{"compound": "tetragonal MnRuZn4", "space_group": "P4/mmm", "method": "LDA", "magnetic moment [μ_B/atom]": 0.41}
{"compound": "HfV2PtS8", "space_group": "C2/m", "system": "on the lattice of HfSn2PtS8", "method": "LDA", "magnetic moment [μ_B/atom]": 0.17}
{"compound": "rhombohedral KRhF6", "space_group": "R-3", "system": "at 10 GPa", "method": "HSE06", "magnetic moment [μ_B/atom]": 0.25}
{"compound": "cubic CrIr3", "space_group": "Pm-3m", "system": "+1% uniaxial strain along [111]", "method": "PBEsol", "magnetic moment [μ_B/atom]": 0.30}
{"compound": "monoclinic FeCdSn2SbAs3", "space_group": "Cm", "method": "r²SCAN+rVV10", "remark": "not the ground state", "magnetic moment [μ_B/atom]": 0.49}
{"compound": "hexagonal titanium arsenide (TiAs)", "space_group": "P-6m2", "system": "-3% biaxial strain in the (0001) plane", "method": "HSE12s", "magnetic moment [μ_B/atom]": 0.46}
{"compound": "monoclinic MnGe2I6", "space_group": "C2/m", "method": "r²SCAN+rVV10", "magnetic moment [μ_B/atom]": 0.56}
{"compound": "brannerite-type MnV2O6", "space_group": "C2/m", "method": "HSE06", "magnetic moment [μ_B/atom]": 0.56}